compound  space group  system  method  remark  result  observed
LiNbNi2As2  I-42d  no spin  r2SCAN meta-GGA  -  ρ 6.82 g cm⁻³; cohesive energy E_c 4.45 eV per atom  -
BiTaO4  Cmc21  -  DD-r²SCANH with spin-orbit coupling  -  calculated band gap 4.12 eV  BiTaO4 (phase not stated): band gap = 2.7 eV
(C4H6N2)Br2  C2/m  -  r²SCAN+D4  -  ρ 2.38 g cm⁻³; formation energy ΔE_cp relative to the most competing phases 247 meV per atom  -
EuVO3  Pnma  -  r2SCAN meta-GGA  -  compression modulus 192 GPa  -
TaVO4  Pnc2  -  r²SCAN+rVV10  -  mean atomic volume 10.8 Å³ per atom  -
Sr4HfN4  Cmcm  no spin  GGA-PBE  -  ρ 5.41 g cm⁻³; cohesive energy E_c 4.53 eV per atom  -
NaY2CuS4  R3m  -  HSE06 hybrid DFT  -  calculated E_g^dir 3.05 eV  -
UNCl  R-3m  -  r²SCAN+rVV10  the magnetic order is undecided  maximum magnetic moment on an individual atom 1.58 μ_B; magnetization 0.39 T; E(lowest non-FM order) − E(FM) 0.0 meV per magnetic atom  -
EuGaAl  P63/mmc  -  r2SCAN meta-GGA  -  modulus of rigidity 27.9 GPa; elastic modulus 68 GPa  -
CsLi2P  Pmmn  -  r2SCAN meta-GGA  -  net magnetization 0.00 Bohr magnetons per atom  -
RbB2O3F  P-3  -  r2SCAN meta-GGA  -  net magnetization 0.00 Bohr magnetons per atom  -
MnFeO3(OH)  Pm  -  r²SCAN+U  -  net magnetization 0.00 Bohr magnetons per atom  -
Ca2NiH6  Fm-3m  -  r2SCAN meta-GGA  -  E_form -0.52 eV per atom  -
Ta3MnFe2  P4/mmm  transition: Curie  r²SCAN linear response  -  θ_CW (linear response) 525 K; width of the magnon spectrum calculated by linear response 464 meV; D_sw (linear response) 987 meV Å²  -
CsKCr2Te4  R-3m  -  r2SCAN meta-GGA  -  E_form -0.80 eV per atom  -
body-centered cubic Tl  -  -  r2SCAN meta-GGA  -  ρ 11.28 g cm⁻³; formation energy ΔE_cp relative to the most competing phases 5 meV per atom; cohesive energy E_c 2.08 eV per atom; total DOS at the Fermi energy 0.445 per eV per atom  density = 11.75 g/cm³ (β, bcc, high-temperature phase, actual measurement temperature unclear); Tl (P63/mmc): cohesive energy = 1.87 eV per atom (sublimation energy)
Ba2OTe  P4/nmm  -  G₀W₀@HSE06  -  lowest direct HSE06+G0W0 bandgap 3.45 eV; difference between the lowest direct and fundamental band gaps (E_dir − E_g) from G₀W₀ on top of HSE06 0.00 eV  optical gap = 3.0 eV (approximate value)
ReCoSi  Ama2  -  r2SCAN meta-GGA  -  compression modulus 311 GPa  -
La4LuIrPb2  I4/mcm  -  r2SCAN meta-GGA  -  mean atomic volume 30.8 Å³ per atom  -
LiSc2C  P-3m1  -  r2SCAN meta-GGA  -  mean atomic volume 19.5 Å³ per atom  -
GdRh5Tl4  P4/m  -  r2SCAN meta-GGA  -  E_form -0.17 eV per atom  -
KSi2O4Cl  R-3m  -  r2SCAN meta-GGA  -  net magnetization 0.00 Bohr magnetons per atom  -
MgHPO4  P21  -  DD-r²SCANH  -  calculated band gap 10.13 eV  -
CdFeF4  I41  -  r²SCAN+U  -  E_form -2.49 eV per atom  -